First-principles data

- ordered Ge0.25Si0.75 (Cm, monoclinic), (001) plane strained biaxially by -3%: PET-OMAD-S (machine-learned potential) strain energy per atom 22.09 meV per atom, average in-plane normal stress (+ tensile, − compressive) -5.899 GPa
- TiSiO4 (P2, monoclinic), uniaxial strain ∥ [001]: -3%: rigid-ion Morse (force field) strain energy per atom 2.665 meV per atom, tension-positive uniaxial stress -1.769 GPa
- indium telluride InTe (I4/mcm, tetragonal), (001) plane strained biaxially by +3%: SevenNet-l3i5 (machine-learned potential) strain energy per atom 4.930 meV per atom, average in-plane normal stress (+ tensile, − compressive) 0.737 GPa
- ordered Sn0.5Ge0.5O2 (P-42_1m, tetragonal), strained +3.38% in shear between [100] and [001]: PBEsol strain energy per atom 4.053 meV per atom, τ 3.533 GPa
- MgFeCr4O8 (Imm2), -0.75% uniaxial strain along [100]: SevenNet-0 (machine-learned potential) (remark: doubtful) strain energy per atom 0.193 meV per atom, tension-positive uniaxial stress -0.749 GPa
- SrHF (F-43m, cubic), (001) plane strained biaxially by -1.5%: PBEsol strain energy per atom 2.844 meV per atom, average in-plane normal stress (+ tensile, − compressive) -1.671 GPa
- intermetallic Sc2Ta2Al3 (P6/mmm, hexagonal), (0001) biaxial strain, ε∥ = +1%, ε⊥ = 0: PET-OMat-S (machine-learned potential) strain energy per atom 3.069 meV per atom, average in-plane normal stress (+ tensile, − compressive) 2.607 GPa
- ordered Ta1.5Nb1.5Br8 (Cm, monoclinic), (001) plane strained biaxially by -0.5%: rev-vdW-DF2 strain energy per atom 0.537 meV per atom, average in-plane normal stress (+ tensile, − compressive) -0.668 GPa
- molybdenum ruthenium platinum silicide MoRuPt4Si6 (Pm, monoclinic), strained +3.38% in shear between [010] and [001]: PET-OMat-S (machine-learned potential) strain energy per atom 5.787 meV per atom, τ 3.713 GPa
- copper manganese bromide Cu2MnBr6, ultrathin sheet, biaxial in-plane strain ε = +3%: PET-OMat-S (machine-learned potential) strain energy per atom 3.716 meV per atom, average in-plane stress (tensile positive) 0.410 N/m
- LiLaTiO4 (P4/nmm), -1.5% biaxial strain in the (001) plane: PBE+D3(BJ) strain energy per atom 2.268 meV per atom, average in-plane normal stress (+ tensile, − compressive) -2.066 GPa
- KNaNiF4 (I4mm), +1% uniaxial strain along [110]: PET-OMat-S+D3(BJ) (machine-learned potential) strain energy per atom 0.287 meV per atom, tension-positive uniaxial stress 0.641 GPa
- sodium zinc bromide Na2ZnBr4 (Pnma, orthorhombic), (001) plane strained biaxially by -2.25%: r2SCAN strain energy per atom 2.821 meV per atom, average in-plane normal stress (+ tensile, − compressive) -0.624 GPa
- wurtzite BeTe, (0001) plane strained biaxially by -1.2%: GFN1-xTB (tight binding) strain energy per atom 4.197 meV per atom, average in-plane normal stress (+ tensile, − compressive) -2.682 GPa
- Au4N3Br2Cl (C2, monoclinic), under uniaxial strain of +3% in the [100] direction, other dimensions fixed: PBE strain energy per atom 3.528 meV per atom, tension-positive uniaxial stress 1.801 GPa
- calcium cadmium fluoride Ca3CdF8 (Cmmm, orthorhombic), uniaxial strain ∥ [001]: -3%: PBE strain energy per atom 3.641 meV per atom, tension-positive uniaxial stress -2.588 GPa